Formula, Symmetry, System, Method, Remark, Result
orthorhombic lanthanum iridium antimonide (La4Ir2Sb), "Cmcm, No. 63", -, DFT (r2SCAN), -, ΔHf -0.96 eV atom⁻¹
YSc5N6, C2/m, "N vacancy, site 4i at 0.26 0 0.74", hybrid DFT (HSE06), -, trap level Et − Ev (3+/2+) 0.09 eV; trap depth Ec − Et (3+/2+) 0.87 eV
monoclinic hafnium pyroarsenate, "P21/c, No. 14", "cobalt atom occupying a hafnium lattice site (Co(Hf)), in the growth limit that most favours this defect", r²SCAN with HSE06 band edges, further charges may be stable, formation energy E_f of the defect with charge +2 for a Fermi level at the top of the valence band 2.19 eV; formation energy E_f of the defect with charge +1 for a Fermi level at the top of the valence band 1.57 eV; formation energy E_f of the defect with charge 0 for a Fermi level at the top of the valence band 2.64 eV; formation energy E_f of the defect with charge -1 for a Fermi level at the top of the valence band 4.91 eV; formation energy E_f of the defect with charge -2 for a Fermi level at the top of the valence band 8.69 eV
orthorhombic NbCoNiRh intermetallic, "Pmmm, No. 47", -, r²SCAN + SOC, -, μ_orb of Ni (spins ∥ c) 0.010 μ_B